Calculations on hydrogen on the nitrogen sublattice at a threading mixed dislocation with b = 1/3⟨11-23⟩ in gallium nitride (P6_3mc) (b = (1/3)⟨11-23⟩, u = [0001], gliding on (1-100), lowest-energy core of those found, linear defect density 1/(10.4 Å)) with r2SCAN meta-GGA (remark: not checked against measurements) yield a charge transition level ε(+2/0) at the dislocation core, relative to the bulk VBM of 1.31 eV, a charge transition level ε(0/-2) at the dislocation core, relative to the bulk VBM of 1.95 eV and a Fermi level above the bulk VBM at which the defect in the bulk changes between charge states +2 and 0 of 1.68 eV.
With HSE06 on r²SCAN geometries, we obtain for Si_As at the Ga core of the 90° Shockley partial dislocation in gallium arsenide (F-43m) (Burgers vector 1/6⟨112⟩, line along ⟨110⟩, glide plane (111), core structure: glide set, with the double-period reconstruction, one defect per 16.0 Å of line) (remark: not checked against measurements; includes the potential of a charged line, which depends on the cell) a charge transition level ε(+1/-1) at the dislocation core, relative to the bulk VBM of 0.74 eV.
Calculations on In on Si's site at the Lomer edge dislocation in Si (Fd-3m) (Burgers vector 1/2⟨110⟩, line along ⟨110⟩, glide plane (001), core structure: 5/7 ring, one defect per 15.4 Å of line) with r2SCAN meta-GGA (remark: not checked against measurements; the crystal between the cell's cores is strongly sheared) yield a Fermi level above the bulk VBM at which the defect in the bulk changes between charge states 0 and -1 of 0.07 eV.
With HSE06 on r²SCAN geometries, we obtain for substitutional Cu on the Si site at the Si-core 90° Shockley partial in the basal plane of silicon carbide (P6_3mc) (4H polytype, Burgers vector 1/3⟨1-100⟩, line along ⟨11-20⟩, glide plane (0001), core structure: glide set, with the double-period reconstruction, one defect per 12.3 Å of line) (remark: not checked against measurements) a Fermi level above the bulk VBM at which the defect in the bulk changes between charge states +1 and 0 of 0.05 eV, a Fermi level above the bulk VBM at which the defect in the bulk changes between charge states 0 and -1 of 1.23 eV, a Fermi level above the bulk VBM at which the defect in the bulk changes between charge states -1 and -2 of 1.87 eV and a Fermi level above the bulk VBM at which the defect in the bulk changes between charge states -2 and -3 of 2.77 eV.